DFT results

TM predicts that FeGe₂ [I4/mcm, no. 140] has a magnetic moment of 0.4 μB/atom.
hybrid DFT (HSE06) gives CdZn2As2 [R-3m] (remark: doubtful: it includes the strain energy of another functional's geometry) a formation energy of 0.0 eV/atom.
DFT (PBEsol) predicts that AlGa₃In₃P₇ [R3m, no. 160] has a calculated smallest direct gap of 0.913 eV.
DFT (r2SCAN) gives BaF₆Fr₂Sr [Fm-3m, no. 225] a density of 5.451 g/cm³, a mean distance to the nearest neighbour of 2.621 Å, a lattice constant a of 9.853 Å, a mean distance from Sr to its 6 nearest neighbours of 2.386 Å and a mean distance from Ba to its 6 nearest neighbours of 2.540 Å.
DFT (PBEsol) predicts that InLaSi₂ [P-3m1, no. 164] has a bulk modulus of 72 GPa.
DFT (PBEsol) predicts that Al₄As₃Bi₂Ga [R3m, no. 160] has a volume of 26 Å³/atom.
PET-OMAD-S+D3(BJ) (machine-learned potential) gives CaGaH₅ [F-43m, no. 216] a formation energy of -0.2 eV/atom.
WC predicts that C₂TaTi [P4/mmm, no. 123] has a density of states within about 0.2 eV of the Fermi level of 0.301 states/eV per atom and a mean Fermi velocity of 6.782 10⁵ m/s.
optB86b-vdW+U gives ordered BaGa₀.₅Al₀.₅ [R3m, no. 160] (remark: doubtful) a mean Fermi velocity of 2.343 10⁵ m/s.
BLYP predicts that Au₂Hf [I4/mmm, no. 139] has a density of states within about 0.2 eV of the Fermi level of 0.605 states/eV per atom and a mean Fermi velocity of 3.249 10⁵ m/s.
rVV10 predicts that S₂W [R-3m, no. 166] has a density of states within about 0.2 eV of the Fermi level of 0.408 states/eV per atom and a mean Fermi velocity of 4.352 10⁵ m/s.
BEEF-vdW predicts that Al₂CaGa₂ [P4/nmm, no. 129] has a calculated band gap of 0.0 eV.